1. Sc3CuZn3Si2 (space group P31m, #157), Sc_{Zn}[0] center, simulation box of 27 atoms: BEEF-vdW density of states within about 0.4 eV of the Fermi level 0.433 states/eV per atom
2. CaBiO3 (space group R3), Sn substituting for Bi (site 1 of 2), 1 in 6: AM05 net spin moment of the cell 0.996 μB, largest spin moment on one atom 0.149 μB
3. PtCd2Ag2 (space group Cm, #8): r2SCAN meta-GGA mean distance from Ag to its 12 nearest neighbours 2.929 Å, mean distance from Cd to its 12 nearest neighbours 2.931 Å
4. CaLa2HfO6 (space group P21/c), (010) surface, 11.9 Å film: BEEF-vdW electron affinity 2.65 eV
5. NpOSe (space group P4/nmm): DFT (PBEsol) magnetic moment 1.00 μB per atom
6. Zr2Ta3C5 (space group R-3m, #166), O_{C} center (site 3 of 3), 20% O substitution: r2SCAN meta-GGA density of states within about 0.4 eV of the Fermi level 0.371 states/eV per atom
7. Mn2TiCrTe6 (space group R3, #146), V_{Mn}[0] center (next to 1 Cr and 6 Te), simulation box of 30 atoms: HSE06 hybrid DFT net spin moment of the cell 10.83 μB, largest spin moment on one atom 4.523 μB
8. MgCd3S3Se (space group P1, #1), Bi_{Cd} center (next to 3 S and 1 Se), 1-in-12 replacement: AM05 (remark: doubtful: it includes the strain energy of another functional's geometry) substitution energy 2.10 eV